First-principles data

| Compound | Symmetry | System | Method | Remark | Result |
|---|---|---|---|---|---|
| Ga2Al2PAs3 | Cm | -2% uniaxial strain along [100] | DFT-PBEsol | - | mh* (harmonic average over directions) 0.189 mₑ; strain energy per atom 3.813 meV atom⁻¹; uniaxial stress σ (positive in tension) -2.643 GPa |
| SnWTe4 | P3m1 | P = 3 GPa | rev-vdW-DF2 | doubtful: the result may have an error that comes from the set-up or the analysis | density of states N(E) averaged over approximately EF ± 0.2 eV 0.557 states/eV per atom |